Computed values

Q: What does transition-state theory on r2SCAN+rVV10 give for a single Fe adatom on the Au(111) surface (remark: this method missed its lab check on barriers)?
A: The k_hop per path along the easiest direction (T = 25 °C) is 2.9e+10 s⁻¹ and the k_hop per path along the easiest direction (T = 100 °C) is 7.4e+10 s⁻¹.

Task: estimate the transition-state theory on r2SCAN+rVV10 with PBEsol's prefactor result for a single S adatom on the Rh(111) surface (remark: this method missed its lab check on barriers; the slab's magnetism may be an artefact).
Answer: k_hop per path along the easiest direction (T = 25 °C) 20000 s⁻¹, k_hop per path along the easiest direction (T = 100 °C) 1e+06 s⁻¹, k_hop per path along the easiest direction (T = 250 °C) 8.8e+07 s⁻¹ and k_hop per path along the easiest direction (T = 400 °C) 1.1e+09 s⁻¹

Q: What does transition-state theory on RPBE with r2SCAN+rVV10's prefactor give for a single W adatom on Cu(111) with Mg in a quarter of its top layer (remark: not checked against measurements; functionals disagree on its spin; the added element's arrangement is assumed)?
A: The k_hop per path along the easiest direction (T = 25 °C) is 0.21 s⁻¹, the k_hop per path along the easiest direction (T = 100 °C) is 89 s⁻¹, the k_hop per path along the easiest direction (T = 250 °C) is 88000 s⁻¹ and the k_hop per path along the easiest direction (T = 400 °C) is 4e+06 s⁻¹.

Q: What does transition-state theory on HSE06//r2SCAN+rVV10 with r2SCAN+rVV10's prefactor give for a lone chlorine adatom on a hexagonal BN monolayer (remark: the same calculation in r2SCAN+rVV10 missed its lab check on barriers)?
A: The k_hop per path along the easiest direction (T = 25 °C) is 1e+08 s⁻¹, the k_hop per path along the easiest direction (T = 100 °C) is 8e+08 s⁻¹, the k_hop per path along the easiest direction (T = 250 °C) is 8.5e+09 s⁻¹ and the k_hop per path along the easiest direction (T = 400 °C) is 3.2e+10 s⁻¹.

Task: estimate the transition-state theory on r2SCAN+rVV10 result for a single F adatom on Re(0001) (remark: this method missed its lab check on barriers; a lower route may have been missed).
Answer: k_hop per path along the easiest direction (T = 25 °C) 6.6e+07 s⁻¹, k_hop per path along the easiest direction (T = 100 °C) 7.4e+08 s⁻¹, k_hop per path along the easiest direction (T = 250 °C) 1.2e+10 s⁻¹ and k_hop per path along the easiest direction (T = 400 °C) 5.4e+10 s⁻¹

Task: estimate the transition-state theory on PBEsol with r2SCAN+rVV10's prefactor result for a single Zr adatom on the Al(100) surface (remark: the same calculation in r2SCAN+rVV10 missed its lab check on barriers).
Answer: k_hop per path along the easiest direction (T = 25 °C) 50 s⁻¹, k_hop per path along the easiest direction (T = 100 °C) 7500 s⁻¹, k_hop per path along the easiest direction (T = 250 °C) 2.3e+06 s⁻¹ and k_hop per path along the easiest direction (T = 400 °C) 5.4e+07 s⁻¹